Simulation summary

compound, symmetry, case, theory, remark, result, experimental value
(01-15)-oriented Ba3Er4O9 surface, R32, -, DFT (r2SCAN), -, surface formation energy 1.09 J m⁻², -
Al4V2O9, P-3c1, -, "HSE06, on the structure from r2SCAN+U", -, electronic contribution to the relative permittivity at the HSE06 level 3.73, -
Ba2ZnTeO6, R-3m, -, hybrid DFT (HSE06), -, "theoretical smallest direct band-gap energy E_g,dir 3.89 eV", -
Ba2Cu(AsO4)2, C2/m, "temperature: 300, mass of: Ba, mass: 87.6", "Boltzmann equation in r2SCAN+U, with Ba's mass set to 87.6", without scattering by spins, "average lattice thermal conductivity at 300 K (BTE, r2SCAN+U) with the atomic mass of one element changed 2.37 W/mK; κ_L along the highest-κ_L direction with one element's mass modified (BTE, r²SCAN+U, 300 K) 2.75 W/mK; lattice thermal conductivity along the least conductive direction at 300 K (BTE, r2SCAN+U, atomic mass of one element modified) 2.03 W/mK; ratio of highest to lowest directional lattice thermal conductivity at 300 K from the Boltzmann transport equation with r2SCAN+U and a modified atomic mass for one element 1.35; r2SCAN+U BTE mean phonon thermal conductivity κ_ph at 300 K with no isotope disorder and the mass of one element substituted 2.37 W/mK; a-axis lattice thermal conductivity at 300 K (BTE, r2SCAN+U, atomic mass of one element modified) 2.23 W/mK", -
Al2Hf5N3, R-3m, -, DFT (r2SCAN), -, bulk modulus K 181 GPa, -
BiOS, I4/mmm, -, r2SCAN+rVV10, -, volume per atom 18.6 Å^3/atom, -
Cu2MgSnTe4, I-42m, -, r2SCAN+rVV10, -, "lattice thermal conductivity κ_a at 300 K from r2SCAN BTE calculations 6.46 W/mK; κ_L along b at 300 K (r2SCAN, phonon BTE) 6.46 W/mK; κ_L along c at 300 K (r2SCAN-BTE) 5.08 W/mK; phonon mean free path at 50% cumulative lattice thermal conductivity at 300 K (BTE, r2SCAN) 109.2 nm; mean κ_lat at 300 K with no phonon–isotope scattering (r2SCAN phonon BTE) 6.11 W/mK; relative weight of four-phonon processes in the scattering of heat-conducting phonons at 300 K from r2SCAN with van der Waals interactions 17.9 %", -
Cs2HgSbBr6, Fm-3m, -, "r2SCAN+rVV10, from the Fermi surface", -, ⟨ω_p⟩ 2.60 eV, -
ScNb2O6, P21/c, -, r2SCAN+rVV10, -, D_calc 5.11 g/cc; ΔE vs. competing phases 48 meV/atom; atomization energy per atom 7.02 eV atom⁻¹; DOS at E_F 0.33 per eV per atom, -
Sr2Ca2As2O, I4/mmm, -, r2SCAN+rVV10, -, G 44 GPa; Young's modulus (Y) 106 GPa, -
Fe2SiS4, Pnma, -, DFT (r2SCAN), -, max. atomic moment 3.39 Bohr magnetons; μ_0M 0.00 T; energy of the lowest non-ferromagnetic order relative to the ferromagnetic state -75 meV per magnetic atom, -
Fe7Co2, P-3m1, -, DFT (r2SCAN), -, ratio of the second-largest to the largest principal plasma energy 1; flat-surface solar absorptance 38 %; visible light transmittance of a film 10 nm thick 22 %; plasmonic figure of merit −ε′/ε″ at 633 nm 0.08; power reflection coefficient at 633 nm 56 %; 633 nm reflectivity contrast between light polarizations 1 points, -
Zr8Sn, I4/mmm, -, "Ziman's formula (on r2SCAN's electron-phonon coupling, with PBEsol's spin-orbit correction)", -, "d ln ρ_e-ph/dT at T = 300 K (r2SCAN, SOC-corrected where applicable) 0.352 % per K", -
In8Sn, I4/mmm, (001) surface, DFT (r2SCAN), -, work function Φ 4.02 eV, -
Ag2BeSiTe4, I-4, -, DD-RSH-CAM with spin-orbit coupling, -, theoretical band gap 1.69 eV, -
MgRu4Si3, Im-3m, -, DFT (r2SCAN), -, ΔH_f -0.56 eV atom⁻¹, -
(123)-oriented Ca3Pd2Zn9 surface, Immm, -, DFT (r2SCAN), -, surface formation energy 0.96 J m⁻², -
LaBiSb, P4/nmm, -, r2SCAN+rVV10, -, G 19 GPa; Young's modulus (Y) 51 GPa, -
CaCuGe2O6, C2/c, -, r2SCAN+U, -, D_calc 4.79 g/cc; ΔE vs. competing phases 34 meV/atom, -
AlB2, P6/mmm, "wavelength: 215, thickness: 10", "r2SCAN, for the best-conducting or the mean polarisation", -, energy ħω_pl of the lowest plasma resonance (highest-conductivity or mean polarisation) 3.10 eV; threshold energy for interband transitions to give ε″ = 1 (most conductive or averaged polarisation) 3.80 eV, -
Zr3InC, Pm-3m, -, DFT (r2SCAN), -, G 79.9 GPa; Young's modulus (Y) 201 GPa, -
Li3Ca2SbO6, Fddd, -, DFT (r2SCAN), -, magnetization M 0.00 μB per atom, -
G-phase Zr6Co16Ge7, -, -, DFT (r2SCAN), -, max. atomic moment 1.37 Bohr magnetons; μ_0M 0.00 T; abs((N_↑ − N_↓)/(N_↑ + N_↓)) at E_F 0.00 %; energy of the lowest non-ferromagnetic order relative to the ferromagnetic state -43 meV per magnetic atom, -
ZnHfN2, P3m1, -, "derived from AMSET without the carriers' screening of phonons (r2SCAN's bands fitted to HSE06's, with spin-orbit coupling), and from the phonons' Boltzmann equation (r2SCAN)", -, "ZT_max (n-type, T = 600 K, κ_ph scaled from 300 K) 0.316", -
icosahedral boron arsenide (B6As), -, "temperature: 300, mass of: As, mass: 16.0", "Boltzmann equation in r2SCAN, with As's mass set to 16", -, "directionally averaged κ_L at 300 K from the r2SCAN phonon BTE with one element's mass altered 174.16 W/mK; maximum directional κ_L at 300 K from the r2SCAN phonon Boltzmann transport equation with one element's mass modified 175.61 W/mK; lowest directional κ_L at 300 K (r2SCAN, phonon BTE, mass of one element altered) 171.25 W/mK; lattice thermal conductivity anisotropy κ_max/κ_min at 300 K with one element's mass changed (BTE, r2SCAN) 1.03; κ_lat (avg., isotopically pure, 300 K, r2SCAN-BTE, mass of one element modified) 199.89 W/mK; average phonon linewidth-to-frequency ratio at 300 K from the r2SCAN Boltzmann transport equation with the mass of one element modified 0.15 %", -
BeTe, F-43m, -, "r2SCAN, of the electrons alone, at long wavelengths", -, optical anisotropy Δn 0.000; refractive index (RI) 2.627, refractive index = 2.65 (at 589 nm)
ZnSbO2Cl, P2_1/m, -, perturbation theory (r2SCAN), -, ε_∞ used in AMSET 4.5, -
K2Er2B2SeO10, P2_1/c, -, hybrid DFT (HSE06), 4f levels left out, theoretical band gap 4.33 eV, -
Cs2Zr(BO3)2, R-3m, -, optB86b-vdW, -, ΔH_f -2.74 eV atom⁻¹, -
CaHg4, I4/m, -, r2SCAN+rVV10, -, volume per atom 23.9 Å^3/atom, -
Ba2LaCu2NbO8, Ima2, temperature: 300, r2SCAN+U, -, "Γ_4ph/Γ_total of heat-carrying phonons at 300 K (r2SCAN+U, BTE) 7.3 %; phonon mean free path at 50% cumulative lattice thermal conductivity at 300 K (BTE, r2SCAN+U) 8.8 nm", -
HgCdTeSe, I212121, -, G0W0 with spin-orbit coupling, -, theoretical band gap 0.38 eV, -